First-principles data

Formula	Space group	Case	Functional	Remark	Result
ZrN(10-10) slab	P6$_{3}$/mmc	11.0 Å thin film	WC	doubtful: it includes the strain energy of another functional's geometry	surface energy 2.36 J/m2
Sn2GeSb6Se6Te6	-	sheet	CHGNet 0.3.0 (machine-learned potential)	doubtful: the cell and its end members may not have kept one structure	energy of mixing from GeSb2Se2Te2 and SnSb2Se2Te2 as such sheets -8.315 meV/atom
LuAl$_{3}$(0001) slab	P6$_{3}$/mmc	9.2 Å thin film	r2SCAN+D4	-	work function 4.08 eV
CdZn$_{5}$S$_{6}$	P3m1	-	HSE06@PBE	-	theoretical widest gap near the Fermi level 2.527 eV; theoretical gap between filled and empty levels 2.527 eV